gas-phase reaction WHCl4 → WCl3 + HCl / ωB97M(2)//PBE0-D3(BJ) (remark: not checked against measurements) / reaction enthalpy at 298 K 131.9 kJ/mol
gas-phase reaction RuCl2(CO)3 → RuCl(CO)3 + Cl / optB88-vdW//PBE0-D3(BJ) (remark: not checked against measurements) / reaction enthalpy at 298 K 317.8 kJ/mol
gas-phase reaction ZnMe(NEt2) → ZnMe(NHEt) + C2H4 / r²SCAN-D4//PBE0-D3(BJ) (remark: not checked against measurements) / reaction enthalpy at 298 K 89.5 kJ/mol
the gas-phase reaction Te(NiPr2)2 → TeH(NiPr2) + iPrN=CMe2 / r²SCAN-D4//PBE0-D3(BJ) (remark: not checked against measurements) / reaction enthalpy at 298 K 39.7 kJ/mol
gas-phase reaction Si(nPr)(OMe)3 → SiH(OMe)3 + propene / ωB97M-V//PBE0-D3(BJ) (remark: not checked against measurements) / reaction enthalpy at 298 K 127.2 kJ/mol / Gibbs energy of reaction at 298 K and 1 bar 74 kJ/mol / Gibbs energy of reaction at 500 K and 1 bar 36 kJ/mol / Gibbs energy of reaction at 700 K and 1 bar -2 kJ/mol
gas-phase reaction Fe(iPr-amd)2 + H2O → Fe(OH)(iPr-amd) + HiPr-amd, iPr-amd: N,N'-diisopropylacetamidinato / ωB97M(2)//PBE0-D3(BJ) (remark: not checked against measurements) / reaction enthalpy at 298 K 51.6 kJ/mol
gas-phase reaction Hf(MeCp)2(CH3)2 + B(OH)(OSiH3)2 → Hf(OB(OSiH3)2)(MeCp)(CH3)2 + MeCpH, second reactant: a molecular model of boron's hydroxyl; surface modeled: silica; MeCpH: 1-methylcyclopentadiene / PBE0-D3(BJ)//ωB97X-D3(BJ) (remark: not checked against measurements) / reaction enthalpy at 298 K 3.7 kJ/mol
gas-phase reaction Al(CH2CHCH2)I2 → AlHI2 + CH2CCH2 / r²SCAN-D4//PBE0-D3(BJ) (remark: not checked against measurements) / reaction enthalpy at 298 K 172.0 kJ/mol
the gas-phase reaction AsH3 + H2O → AsH2(OH) + H2 / ωB97M-V//PBE0-D3(BJ) (remark: not checked against measurements) / reaction enthalpy at 298 K 46.6 kJ/mol / Gibbs energy of reaction at 298 K and 1 bar 52 kJ/mol / Gibbs energy of reaction at 500 K and 1 bar 55 kJ/mol / Gibbs energy of reaction at 700 K and 1 bar 57 kJ/mol
the gas-phase addition WOCl4 + NH3 → W(NH2)(OH)Cl4 / PBE0-D3(BJ)//ωB97X-D3(BJ) (remark: not checked against measurements) / reaction enthalpy at 298 K 28.0 kJ/mol
gas-phase reaction Al(CH3)3 + Si(O)(OSiH3)3 → Al(CH2)(CH3)2 + Si(OH)(OSiH3)3, second reactant: a molecular model of a non-bridging oxygen, which is an Si-O radical; surface modeled: silica / r²SCAN-D4//ωB97X-D3(BJ) (remark: not checked against measurements; the pair has a much lower bound form, so the molecule may stay on the site instead) / reaction enthalpy at 298 K -96.7 kJ/mol
the gas-phase reaction Rh(EtCp)(cod) → Rh(CH3)(cod) + cyclo[C(CH2)CHCHCHCH], cod: 1,5-cyclooctadiene / rev-vdW-DF2//PBE0-D3(BJ) (remark: not checked against measurements) / reaction enthalpy at 298 K 292.9 kJ/mol
gas-phase reaction B(OEt)3 + H2O → B(OH)(OEt)2 + EtOH / ωB97M(2)//PBE0-D3(BJ) (remark: not checked against measurements) / reaction enthalpy at 298 K 7.3 kJ/mol
gas-phase reaction WBr4 → WBr3 + Br / r²SCAN+rVV10//PBE0-D3(BJ) (remark: not checked against measurements) / reaction enthalpy at 298 K 334.2 kJ/mol
gas-phase reaction AlCl3 → AlCl2 + Cl / ωB97M(2)//PBE0-D3(BJ) (remark: not checked against measurements) / reaction enthalpy at 298 K 479.1 kJ/mol
gas-phase reaction NbBr4 → NbBr3 + Br / ωB97M-V//PBE0-D3(BJ) (remark: not checked against measurements) / reaction enthalpy at 298 K 321.0 kJ/mol
gas-phase reaction Bi(OEt)3 + H2O → Bi(OH)(OEt)2 + EtOH / r²SCAN-D4//PBE0-D3(BJ) (remark: not checked against measurements) / reaction enthalpy at 298 K 0.8 kJ/mol
gas-phase reaction TaI5 + HF → TaFI4 + HI / ωB97M(2)//PBE0-D3(BJ) / reaction enthalpy at 298 K -30.1 kJ/mol
gas-phase reaction AlMe2Et → AlHMe2 + C2H4 / ωB97M(2)//PBE0-D3(BJ) (remark: not checked against measurements) / reaction enthalpy at 298 K 120.0 kJ/mol
gas-phase reaction B(OtBu)3 + H2O → B(OH)(OtBu)2 + tBuOH / CCSD(T)//PBE0-D3(BJ) (remark: not checked against measurements) / reaction enthalpy at 298 K 2.6 kJ/mol
gas-phase reaction Al(CH3)2Cp → Al(cyclo[CCHCHCHCH])(CH3) + CH4 / ωB97M(2)//PBE0-D3(BJ) (remark: not checked against measurements) / reaction enthalpy at 298 K 201.8 kJ/mol
gas-phase reaction Al(CH3CH(CH2)CH3)2I → Al(CH3CH(CH2)CH3)I + CH3CH(CH2)CH3 / optB88-vdW//PBE0-D3(BJ) (remark: not checked against measurements) / reaction enthalpy at 298 K 300.0 kJ/mol
the gas-phase reaction Al(N(CH3)2)2Br → Al(N(CH3)2)(CH3N)Br + CH3 / ωB97M-V//PBE0-D3(BJ) (remark: not checked against measurements) / reaction enthalpy at 298 K 363.6 kJ/mol
gas-phase reaction NH3 + Si(OCH3)(OSiH3)3 → CH3OH + Si(NH2)(OSiH3)3, second reactant: a molecular model of a methoxy group; surface modeled: silica / CCSD(T)//ωB97X-D3(BJ) (remark: not checked against measurements) / reaction enthalpy at 298 K 51.1 kJ/mol